Computed values

formula & symmetry & case & functional & remark & mean electron mass [m_e] & experimental value \\
\hline
tetragonal ordered Hf$_{0.25}$Zr$_{0.75}$S$_{2}$ & #115 & - & r2SCAN meta-GGA & - & 0.20 & - \\
monoclinic GaSc$_{5}$N$_{6}$ & #12 & lattice parameters set to Sc$_{5}$InN$_{6}$ values & RPBE & - & 0.30 & - \\
monoclinic ordered HfS$_{1.25}$Te$_{0.25}$Se$_{0.5}$ & #8 & - & r2SCAN meta-GGA & - & 0.28 & - \\
In3GaO6 & R3 & - & DFT-LDA & - & 0.16 & - \\
cubic AlSr$_{2}$SbO$_{6}$ & #225 & +1.5% uniaxial strain parallel to [110] & PBE+D4 & - & 0.25 & - \\
monoclinic ordered Ga$_{0.5}$In$_{0.5}$CuO$_{2}$ & #10 & - & DFT (PBE) & - & 0.46 & - \\
GeSiO4 & Cmmm & - & GLLB-SC & - & 0.38 & - \\
Ba2ZrPbO6 & I4/m & - & r2SCAN meta-GGA & - & 0.37 & - \\
AgCd2AlTe4 & Amm2 & - & DFT (PBEsol) & doubtful: the gap is so narrow that the bands may be inverted & 0.06 & - \\
monoclinic ordered CdS$_{0.6}$Se$_{0.4}$ & #8 & (001) plane strained biaxially by +1.5% & DFT (PBE) & - & 0.09 & - \\
monoclinic ZnCd$_{2}$Te$_{3}$ & #8 & +0.5% uniaxial strain parallel to [001] & DFT (PBE) & - & 0.06 & - \\
rhombohedral ordered Sn$_{0.5}$Ge$_{0.5}$Se$_{0.5}$Te$_{0.5}$ & #160 & - & WC & - & 0.29 & - \\
8H-SiC & P63mc & -1.5% uniaxial strain along [0001] & r2SCAN meta-GGA & - & 0.38 & unstrained SiC (6H, P63mc): electron mass = 0.69 m_e \\
monoclinic ZrGeSi$_{2}$O$_{8}$ & #12 & - & DFT (PBEsol) & - & 0.86 & - \\
monoclinic ordered Sc$_{0.5}$Al$_{0.5}$N & #8 & (010) plane strained biaxially by -1.5% & DFT (PBEsol) & - & 1.14 & - \\
AgSrAsS3 & Cc & - & DFT (PBE) & - & 0.69 & - \\
Ta2O5 & Cmmm & -2% biaxial strain in the (100) plane & GLLB-SC & doubtful & 0.52 & - \\
ZrMoO5 & Pm & - & DFT (PBEsol) & doubtful & 0.66 & - \\
monoclinic Zn$_{2}$MgSeTe$_{2}$ & #8 & - & DFT-LDA & - & 0.11 & - \\
orthorhombic ordered W$_{0.5}$Mo$_{0.5}$O$_{3}$ & #35 & -1.5% uniaxial strain parallel to [001] & DFT (PBEsol) & doubtful & 0.42 & - \\
SnWO5 & I4mm & - & r2SCAN meta-GGA & - & 1.33 & - \\
orthorhombic InCd$_{2}$AgS$_{4}$ & #31 & - & DFT (PBE) & - & 0.11 & - \\
matlockite (PbFCl) & #129 & (001) plane strained biaxially by -1.5% & WC & - & 0.46 & - \\
tetragonal TiAlPbLaO$_{6}$ & #131 & - & DFT-LDA & doubtful & 1.36 & - \\